compound & space group & method & remark & result \\
\hline
Ba2Sr8Mg & C2/m & GAM & - & density of states within about 0.4 eV of the Fermi energy 1.414 states/eV per atom \\
Ba2RuAlO6 & Fm-3m & r²SCAN & not the ground state & largest local spin magnetic moment μ_spin 1.912 μ_B \\
Cu2CdSiS4 & I-42m & WC & doubtful: it includes the strain energy of another functional's geometry & E_form -0.5 eV/atom \\
LaMnIn5 & P4/mmm & r²SCAN & - & density of states within about 0.4 eV of the Fermi energy 0.503 states/eV per atom; spin polarization P close to the Fermi level -12.90 %; largest local spin magnetic moment μ_spin 3.904 μ_B \\